Calculated properties

LaB₇C (P6̄m2) was studied in PBEsol (remark: doubtful: the cell and its end members may not have kept one structure), where its ΔE_mix vs. P6/mmm LaC₈ and P6/mmm LaB₈ equals -71.01 meV/atom.